| Compound | Space group | System | Method | Shortest interatomic distance d(Hf–Hf) at the highest stress for pairs that were neighbours before straining [angstrom] | Largest separation of initially neighboring hafnium atoms at the highest stress reached [angstrom] |
|---|---|---|---|---|---|
| hafnium metal (Hf) | P63/mmc | tensile axis ∥ [2-1-10], all other σij = 0 | r2SCAN | 3.1 | 3.42 |